## Si diffusion along the Σ7 (321)[-111] symmetric tilt grain boundary in bcc Mo
PBEsol results
remark: the same calculation in r2SCAN missed its lab check
energy change on segregation from the lowest-energy site in bulk Mo (negative if energetically favourable): -0.92 eV